Computed values

Q: What does HSE06 give for the C_B-O_N associate in BN (#216) (charge +1, spin 1/2, about C3v symmetry, nucleus: B with 4 N at 1.56 Å, 4.84 Å from the atom with the most spin, mean of 3 alike) (remark: in a test radical the isotropic part was over 25% off the all-electron value)?
A: The smallest-magnitude principal value of the ¹¹B hyperfine tensor is 0.82 MHz, the boron-11 HFC principal value (second largest in magnitude) is 0.86 MHz, the ¹¹B hyperfine tensor eigenvalue of largest magnitude is 1.62 MHz and the core-polarization contribution to the ¹¹B isotropic hyperfine coupling constant is -0.17 MHz.